At the PBEsol level, CaHgIn2 (Cmcm) shows a clean-limit coherence length of 560 nm, a λ⟨ω²⟩ of 60 meV², a Fermi-surface variation of the superconducting energy gap Δ of 24 %, a clean-limit London penetration depth of 48 nm and an ω$_{log}$ of 7.3 meV. At the PBEsol level, RaPd2As2 (P4/mmm) shows a clean-limit coherence length of 3577 nm, a λ⟨ω²⟩ of 65 meV², a clean-limit London penetration depth of 57 nm and an ω$_{log}$ of 9.4 meV. According to PBEsol, RuH (Fm-3m) has a clean-limit coherence length of 270 nm, a λ⟨ω²⟩ of 779 meV², a Fermi-surface variation of the superconducting energy gap Δ of 50 %, a clean-limit London penetration depth of 28 nm and an ω$_{log}$ of 26.1 meV. At the PBEsol level, cubic Tl$_{3}$Lu (Pm-3m, #221) shows a clean-limit coherence length of 592 nm, a λ⟨ω²⟩ of 38 meV², a Fermi-surface variation of the superconducting energy gap Δ of 19 %, a clean-limit London penetration depth of 37 nm and an ω$_{log}$ of 6.5 meV. At the PBEsol level, L10 GaTi shows a clean-limit coherence length of 4571 nm, a λ⟨ω²⟩ of 193 meV², a clean-limit London penetration depth of 46 nm and an ω$_{log}$ of 20.2 meV. According to PBEsol, orthorhombic Ir$_{3}$Li (Imm2, #44) has a clean-limit coherence length of 802 nm, a λ⟨ω²⟩ of 141 meV², a clean-limit London penetration depth of 39 nm, an ω$_{log}$ of 16.0 meV and a pair-breaking current density in the absence of defects of 8 MA/cm². According to PBEsol, padmaite (PdBiSe) has a clean-limit coherence length of 2570 nm, a λ⟨ω²⟩ of 77 meV², a clean-limit London penetration depth of 75 nm and an ω$_{log}$ of 11.2 meV. At the PBEsol level, B1 InAs shows a clean-limit coherence length of 96 nm, a λ⟨ω²⟩ of 141 meV², a Fermi-surface variation of the superconducting energy gap Δ of 53 %, a clean-limit London penetration depth of 38 nm and an ω$_{log}$ of 10.5 meV. At the PBEsol level, tetragonal Ga$_{4}$Mo$_{2}$Lu (I4/mmm, #139) shows a clean-limit coherence length of 1384 nm, a λ⟨ω²⟩ of 150 meV², a clean-limit London penetration depth of 54 nm and an ω$_{log}$ of 16.3 meV. At the PBEsol level, hexagonal Cu$_{2}$Ac$_{2}$I (P-6m2, #187) shows a clean-limit coherence length of 3155 nm, a λ⟨ω²⟩ of 41 meV², a clean-limit London penetration depth of 73 nm and an ω$_{log}$ of 7.1 meV. According to PBEsol, Hf2Hg (I4/mmm) has a clean-limit coherence length of 73 nm, a λ⟨ω²⟩ of 96 meV², a Fermi-surface variation of the superconducting energy gap Δ of 42 %, a clean-limit London penetration depth of 65 nm and an ω$_{log}$ of 8.3 meV. At the PBEsol level, tetragonal Al$_{2}$Ga$_{2}$Ca (I4/mmm, #139) shows a clean-limit coherence length of 1060 nm, a λ⟨ω²⟩ of 196 meV², a clean-limit London penetration depth of 50 nm and an ω$_{log}$ of 15.0 meV.